With r2SCAN meta-GGA, we obtain for an O atom (bonded to 1 In and 2 Ga; 3.17 Å from the defect) at an O vacancy holding one H (charge -1; as H on metal; the missing O was bonded to 2 In and 1 Ga; nearest metals In at 1.8 Å, Ga at 2.1 Å, In at 2.4 Å, In at 3.5 Å and Ga at 3.5 Å) in a-InGaZnO₄ obtained at a quenching rate of 270 K ps⁻¹ (remark: not checked against measurements; a learned potential made the glass; it may ionize in a larger cell; metals trap two of the electrons, and in HSE06 such forms are almost never as stable as charge +1; without the cell's charged background, about 0.2 eV higher per unit of positive charge; with the core hole its sign may differ) an initial-state O 1s binding energy relative to the average for oxygen in the defect-free film of -0.27 eV and an initial-state O 1s core-level binding energy shift relative to the same atom in the defect-free structure of -0.04 eV.